Simulation summary

crystal, space group, experimental value, method, remark, result
tetragonal NaCd₂GaS₄, No. 121, -, DFT (PBEsol), -, elastic tensor component C33 49.00 GPa; elastic tensor component C44 24.28 GPa; VRH Poisson's ratio 0.363; longitudinal wave velocity of the polycrystalline aggregate 4.255 km/s; transverse wave speed cT in a polycrystalline solid 1.976 km/s; elastic Debye temperature θD 230.3 K
K3H2Br, P-3m1, -, DFT (PBEsol), -, elastic tensor component C33 24.41 GPa; elastic tensor component C44 11.32 GPa; VRH Poisson's ratio 0.234; longitudinal wave velocity of the polycrystalline aggregate 3.538 km/s; transverse wave speed cT in a polycrystalline solid 2.084 km/s; elastic Debye temperature θD 230.4 K
trigonal ZrNbTiN₃, No. 164, -, DFT (PBEsol), -, elastic tensor component C33 604.0 GPa; elastic tensor component C44 128.3 GPa; VRH Poisson's ratio 0.263; longitudinal wave velocity of the polycrystalline aggregate 8.451 km/s; transverse wave speed cT in a polycrystalline solid 4.790 km/s; elastic Debye temperature θD 724.3 K
trigonal HgGaI, No. 156, -, r²SCAN+rVV10, -, elastic tensor component C33 20.97 GPa; elastic tensor component C44 14.51 GPa; VRH Poisson's ratio 0.293; longitudinal wave velocity of the polycrystalline aggregate 2.101 km/s; transverse wave speed cT in a polycrystalline solid 1.136 km/s; elastic Debye temperature θD 119.6 K
tetragonal CaRhSi, No. 129, -, DFT (PBEsol), -, "elastic tensor component C33 80.03 GPa; elastic tensor component C44 44.13 GPa; isotropically averaged Drude plasma energy 3.902 eV; unscreened plasma energy in the basal plane 3.896 eV; ωp ∥ c 3.913 eV; bulk resistivity × MFP, directional mean 16.35 10⁻¹⁶ Ω m²"
tetragonal NbTiSi, No. 139, -, hybrid DFT (HSE06), -, elastic tensor component C33 368.4 GPa; elastic tensor component C44 102.3 GPa; VRH Poisson's ratio 0.273; longitudinal wave velocity of the polycrystalline aggregate 7.166 km/s; transverse wave speed cT in a polycrystalline solid 4.005 km/s; elastic Debye temperature θD 531.2 K
trigonal Mg₂B, No. 164, -, DFT (PBEsol), -, "elastic tensor component C33 101.4 GPa; elastic tensor component C44 18.39 GPa; isotropically averaged Drude plasma energy 6.107 eV; unscreened plasma energy in the basal plane 6.456 eV; ωp ∥ c 5.340 eV; bulk resistivity × MFP, directional mean 12.26 10⁻¹⁶ Ω m²"
NaGeAs, R3m, -, vdW-DF, -, elastic tensor component C33 41.18 GPa; elastic tensor component C44 10.58 GPa; VRH Poisson's ratio 0.248; longitudinal wave velocity of the polycrystalline aggregate 3.793 km/s; transverse wave speed cT in a polycrystalline solid 2.196 km/s; elastic Debye temperature θD 245.2 K
rhombohedral In₂HfN₂, No. 166, -, rVV10, -, elastic tensor component C33 42.34 GPa; elastic tensor component C44 3.81 GPa; VRH Poisson's ratio 0.326
tetragonal Cu₂In₂SnSb, No. 115, -, DFT (PBEsol), -, "elastic tensor component C33 108.3 GPa; elastic tensor component C44 11.35 GPa; isotropically averaged Drude plasma energy 6.567 eV; unscreened plasma energy in the basal plane 6.484 eV; ωp ∥ c 6.731 eV; bulk resistivity × MFP, directional mean 12.50 10⁻¹⁶ Ω m²"
tetragonal ZrTe₄, No. 124, -, DFT (r2SCAN), -, elastic tensor component C33 66.24 GPa; elastic tensor component C44 15.20 GPa; VRH Poisson's ratio 0.175; longitudinal wave velocity of the polycrystalline aggregate 3.090 km/s; transverse wave speed cT in a polycrystalline solid 1.940 km/s; elastic Debye temperature θD 199.1 K
trigonal Hf₂ZrNbN₄, No. 156, -, DFT (PBEsol), -, elastic tensor component C33 555.8 GPa; elastic tensor component C44 134.2 GPa; VRH Poisson's ratio 0.260; longitudinal wave velocity of the polycrystalline aggregate 6.786 km/s; transverse wave speed cT in a polycrystalline solid 3.866 km/s; elastic Debye temperature θD 571.1 K
rhombohedral Ba₂CuO₂F, No. 166, -, DFT (r2SCAN), -, elastic tensor component C33 45.49 GPa; elastic tensor component C44 13.76 GPa; VRH Poisson's ratio 0.375; longitudinal wave velocity of the polycrystalline aggregate 3.653 km/s; transverse wave speed cT in a polycrystalline solid 1.634 km/s; elastic Debye temperature θD 197.3 K
hexagonal HfMoB₄, No. 191, -, DFT (PBEsol), -, elastic tensor component C33 485.7 GPa; elastic tensor component C44 222.5 GPa; VRH Poisson's ratio 0.203; longitudinal wave velocity of the polycrystalline aggregate 7.770 km/s; transverse wave speed cT in a polycrystalline solid 4.742 km/s; elastic Debye temperature θD 745.5 K
Ti3SSe5, P3m1, -, r²SCAN+rVV10, -, elastic tensor component C33 38.49 GPa; elastic tensor component C44 13.36 GPa; VRH Poisson's ratio 0.218
tetragonal NaTaN₂, No. 122, -, DFT (PBEsol), -, elastic tensor component C33 93.78 GPa; elastic tensor component C44 45.46 GPa; VRH Poisson's ratio 0.278; longitudinal wave velocity of the polycrystalline aggregate 4.346 km/s; transverse wave speed cT in a polycrystalline solid 2.412 km/s; elastic Debye temperature θD 320.8 K
rhombohedral CsClF₆, No. 166, -, HISS, -, elastic tensor component C33 16.12 GPa; elastic tensor component C44 4.55 GPa; VRH Poisson's ratio 0.308; longitudinal wave velocity of the polycrystalline aggregate 2.177 km/s; transverse wave speed cT in a polycrystalline solid 1.146 km/s; elastic Debye temperature θD 143.2 K
tetragonal BaCu₂GaS₄, No. 121, -, DFT (PBEsol), -, elastic tensor component C33 66.40 GPa; elastic tensor component C44 22.04 GPa; VRH Poisson's ratio 0.344; longitudinal wave velocity of the polycrystalline aggregate 4.545 km/s; transverse wave speed cT in a polycrystalline solid 2.216 km/s; elastic Debye temperature θD 271.5 K
rhombohedral ordered Ge₀.₅Sn₀.₅S₀.₇₅Se₀.₂₅, No. 160, -, DFT (r2SCAN), doubtful: it relaxed to a cell whose proportions differ from the given one's by over 8%, elastic tensor component C33 18.20 GPa; elastic tensor component C44 25.78 GPa; VRH Poisson's ratio 0.248; longitudinal wave velocity of the polycrystalline aggregate 3.187 km/s; transverse wave speed cT in a polycrystalline solid 1.844 km/s; elastic Debye temperature θD 210.6 K
MgLaNi2As2, P-3m1, -, DFT (PBEsol), -, elastic tensor component C33 149.5 GPa; elastic tensor component C44 56.99 GPa; VRH Poisson's ratio 0.285; longitudinal wave velocity of the polycrystalline aggregate 5.160 km/s; transverse wave speed cT in a polycrystalline solid 2.831 km/s; elastic Debye temperature θD 366.3 K
tetragonal AgCu₂SbTe₄, No. 121, -, DFT (r2SCAN), -, elastic tensor component C33 65.25 GPa; elastic tensor component C44 24.19 GPa; VRH Poisson's ratio 0.338; longitudinal wave velocity of the polycrystalline aggregate 3.482 km/s; transverse wave speed cT in a polycrystalline solid 1.723 km/s; elastic Debye temperature θD 186.2 K
trigonal Ta₂Mo₄C₃N₃, No. 156, -, DFT (PBEsol), -, elastic tensor component C33 663.2 GPa; elastic tensor component C44 156.4 GPa; VRH Poisson's ratio 0.283; longitudinal wave velocity of the polycrystalline aggregate 7.334 km/s; transverse wave speed cT in a polycrystalline solid 4.034 km/s; elastic Debye temperature θD 618.3 K
tetragonal MgYZn₂Al, No. 119, -, DFT (PBEsol), -, elastic tensor component C33 114.7 GPa; elastic tensor component C44 46.31 GPa; VRH Poisson's ratio 0.272; longitudinal wave velocity of the polycrystalline aggregate 5.165 km/s; transverse wave speed cT in a polycrystalline solid 2.892 km/s; elastic Debye temperature θD 358.5 K
orthorhombic RbLi₂F₃, No. 71, -, DFT (PBEsol), -, elastic tensor component C33 86.72 GPa; elastic tensor component C44 18.68 GPa; VRH Poisson's ratio 0.341
tetragonal TiFeNiSi₂, No. 119, -, DFT (PBEsol), -, elastic tensor component C33 340.6 GPa; elastic tensor component C44 81.34 GPa; VRH Poisson's ratio 0.299; longitudinal wave velocity of the polycrystalline aggregate 7.302 km/s; transverse wave speed cT in a polycrystalline solid 3.908 km/s; elastic Debye temperature θD 557.8 K
tetragonal Cu₂HgPbS₄, No. 121, -, DFT (PBEsol), -, elastic tensor component C33 84.96 GPa; elastic tensor component C44 27.02 GPa; VRH Poisson's ratio 0.366; longitudinal wave velocity of the polycrystalline aggregate 3.873 km/s; transverse wave speed cT in a polycrystalline solid 1.781 km/s; elastic Debye temperature θD 214.4 K
tetragonal HfZr₂Ru₃, No. 123, -, DFT (PBEsol), -, elastic tensor component C33 369.3 GPa; elastic tensor component C44 73.19 GPa; VRH Poisson's ratio 0.306; longitudinal wave velocity of the polycrystalline aggregate 5.436 km/s; transverse wave speed cT in a polycrystalline solid 2.876 km/s; elastic Debye temperature θD 374.0 K
hexagonal Zr₅NbN₆, No. 187, -, DFT (PBEsol), -, elastic tensor component C33 556.3 GPa; elastic tensor component C44 133.5 GPa; VRH Poisson's ratio 0.253; longitudinal wave velocity of the polycrystalline aggregate 8.056 km/s; transverse wave speed cT in a polycrystalline solid 4.636 km/s; elastic Debye temperature θD 678.3 K
tetragonal In₄GeP₂S, No. 121, -, DFT (PBEsol), -, elastic tensor component C33 82.46 GPa; elastic tensor component C44 35.25 GPa; VRH Poisson's ratio 0.302; longitudinal wave velocity of the polycrystalline aggregate 4.346 km/s; transverse wave speed cT in a polycrystalline solid 2.314 km/s; elastic Debye temperature θD 258.6 K
trigonal SrVAsO₆, No. 149, -, hybrid DFT (HSE06), -, elastic tensor component C33 136.8 GPa; elastic tensor component C44 41.43 GPa; VRH Poisson's ratio 0.314; longitudinal wave velocity of the polycrystalline aggregate 6.386 km/s; transverse wave speed cT in a polycrystalline solid 3.327 km/s; elastic Debye temperature θD 476.5 K
tetragonal silica, No. 141, "SiO2 (amorphous): transverse speed of sound 3.76 km/s; SiO2 (amorphous, fused quartz): longitudinal speed of sound 5.96 km/s; SiO2 (amorphous, silica glass): Poisson's ratio 0.165 (293 K, resonant frequency); SiO2 (quartz): Debye temperature 567 K (298 K, from elastic constants, from room-temperature elastic data)", DFT (r2SCAN), -, elastic tensor component C33 379.2 GPa; elastic tensor component C44 178.1 GPa; VRH Poisson's ratio 0.229; longitudinal wave velocity of the polycrystalline aggregate 11.07 km/s; transverse wave speed cT in a polycrystalline solid 6.567 km/s; elastic Debye temperature θD 1059 K
GaVO4, I-4, -, DFT (r2SCAN), -, elastic tensor component C33 38.89 GPa; elastic tensor component C44 4.07 GPa; VRH Poisson's ratio 0.133; longitudinal wave velocity of the polycrystalline aggregate 2.856 km/s; transverse wave speed cT in a polycrystalline solid 1.859 km/s; elastic Debye temperature θD 225.6 K